DFT results

1. monolayer MoS2 on a polar monolayer of CuInP2Se6, 2×2 on 1×1 cells, the polar layer strained to fit, the polar layer's dipole away from MoS2, which lies on its side without the Cu: rev-vdW-DF2 (remark: not checked against measurements; sensitive to the choice of valence shells) interlayer binding energy 17.70 meV/Å², interlayer spacing between the facing atomic planes 3.330 Å
2. reaction Al(EtCp)Cl* → Al(EtCp)* + Cl* on Al-terminated Ni2Al3(10-11): rev-vdW-DF2 Al-Cl distance in the transition state (breaking bond) 3.01 Å, magnitude of the transition state's imaginary frequency (rigid slab) 24 cm-1, net Bader charge on the adsorbate in the transition state -0.87 e, zero-point correction to the forward barrier 0.06 eV
3. one C atom on free-standing graphene with a divacancy rebuilt as three pentagons and three heptagons, where it lands: r2SCAN+rVV10 (remark: bonds of the sheet break open; the spin state depends on the k-mesh) net spin moment 0.99 μB
4. amorphous In-Zn-O with In:Zn = 1:3, O atom (bonded to 4 Zn; 2.79 Å from the defect) at interstitial H (charge -1; as H on metal; nearest metals Zn at 1.6 Å, Zn at 1.7 Å, Zn at 2.0 Å, Zn at 2.6 Å and Zn at 3.4 Å): r2SCAN meta-GGA (remark: not checked against measurements; a learned potential made the glass; usually not the lowest form at this charge; without the cell's charged background, about 0.2 eV higher per unit of positive charge; with the core hole its sign may differ) initial-state O 1s binding-energy shift (relative to its element's mean in the defect-free film) 0.25 eV, initial-state O 1s binding-energy shift (relative to the same atom without the defect) 0.22 eV
5. amorphous indium gallium zinc oxide with an atomic ratio of In:Ga:Zn = 5:1:6, O atom (bonded to 4 In; 3.27 Å from the defect) at an O vacancy holding one H (charge -1; as H on metal; the missing O was bonded to 4 In; nearest metals In at 1.5 Å, In at 2.1 Å, In at 2.2 Å, In at 2.5 Å and Zn at 3.7 Å): r2SCAN meta-GGA (remark: not checked against measurements; a learned potential made the glass; it may ionize in a larger cell; metals trap two of the electrons, and in HSE06 such forms are almost never as stable as charge +1; without the cell's charged background, about 0.2 eV higher per unit of positive charge; with the core hole its sign may differ) initial-state O 1s binding-energy shift (relative to its element's mean in the defect-free film) -0.03 eV, initial-state O 1s binding-energy shift (relative to the same atom without the defect) -0.11 eV
6. β-gallia, Li–Cl defect pair (Li_Ga–Cl_O), charge 0, spin 1/2, on the Ga site with 4 O at a mean 1.84 Å and the O site with 3 Ga at a mean 1.91 Å, about C1 symmetry, nucleus: Cl with 1 Li at 2.27 Å and 2 Ga at 2.33 to 2.35 Å, part of the defect, 3.01 Å from the atom with the most spin: r2SCAN on HSE06 geometries (remark: the isotropic part lacks core polarization; in a test radical the isotropic part was over 25% off the all-electron value) isotropic ³⁵Cl hyperfine coupling a 2.26 MHz, axial ³⁵Cl hyperfine coupling b (A∥ = a + 2b) 3.13 MHz
7. hafnium zirconate (Pc), Si–N defect pair (Si_Hf–N_O), polar orthorhombic phase, Hf and Zr in alternate (001) planes, charge -1, at a 4-fold site of O, C1 symmetry, local vibrational mode: the 3rd highest of 3: HSE06 at r2SCAN's lattice (remark: its lab check passed, but had no case like this) harmonic wavenumber 862 cm-1
8. the reaction Ru(C2H5)Cp(CO)2* → Ru(C2H4)Cp(CO)2* + H* on Ru(10-15) precovered with 8.9 O per nm², 1.69 nm² cell: optB88-vdW//rev-vdW-DF2 (remark: the same calculation in rev-vdW-DF2 missed its lab check on clean surfaces' barriers; the layer rearranges into a higher form than its reference, and a lower one may exist; the layer has a lower arrangement that the search missed; the search may have missed a lower arrangement of the layer; further bonds break past the saddle) activation barrier from the adsorbed reactant 1.54 eV
9. O adsorbed on clean InP(110), coverage 0.7 nm⁻², 1.47 nm² cell: r2SCAN+rVV10 (remark: this coverage is unstable against its neighbours, or a lower structure was missed; this method missed its lab check on level shifts) highest occupied level of the slab's upper half (relative to vacuum) -5.56 eV, lowest unoccupied level of the slab's upper half (relative to vacuum) -4.23 eV
10. V on Si's site with added H near the interface of nitrided SiO2 on the polar faces of 4H-SiC, 3.1 Å into the 4H-SiC from interface 1, the Si face, (0001), of 4H-SiC against nitrided SiO2: HSE06 hybrid DFT (remark: one site in one model; this method missed its lab check) isotropic V-51 hyperfine coupling of the atom with the most spin (charge state 0) -172.3 MHz
11. isolated Fe adatom on Au(111): transition-state theory on PBEsol with r2SCAN+rVV10's prefactor (remark: the same calculation in r2SCAN+rVV10 missed its lab check on barriers) rate per path of hopping in the easiest direction (25 °C) 3.1e+10 s⁻¹, rate per path of hopping in the easiest direction (100 °C) 7.8e+10 s⁻¹
12. elemental silicon, C–Bi defect pair (C_i–Bi_Si), net spin 0 μB at charge +1 and 1 μB at charge 0, in a metastable form at charge 0: HSE06 hybrid DFT (remark: such values missed their lab check) relaxation energy (charge +1, from the geometry of charge 0) 0.15 eV, Huang Rhys factor (charge +1, from the geometry of charge 0) 6.9, effective phonon energy (charge +1, along the +1/0 configuration coordinate) 21 meV, relaxation energy (charge 0, from the geometry of charge +1) 0.11 eV, Huang Rhys factor (charge 0, from the geometry of charge +1) 5.0, effective phonon energy (charge 0, along the +1/0 configuration coordinate) 21 meV